When BaPbHfZrO₆ (Pmmm) (+1% uniaxial deformation along [010]) is calculated with GGA-PBEsol, the volume is 14.4 Å³/atom.

We ran AM05 on cubic perovskite RbPbI₃ and found that its energy of formation is -1.01 eV/atom.

We ran WC on W₂Mo₂S₇Se (Pm) and found that its mean electron mass is 0.67 m_e.

When the Ag-Ga compound AgGa (R-3m) is calculated with MACE-MPA-0 (machine-learned potential), the energy of formation is -0.02 eV/atom.